r²SCAN gives the monoclinic Al3Ag (010) surface (P2/c, monoclinic) (thickness t = 11.5 Å) an E_vac − EF of 4.3 eV.
PBEsol gives the tetragonal HfSrO3 (100) surface (thickness t = 11.4 Å) an EA of 2.2 eV.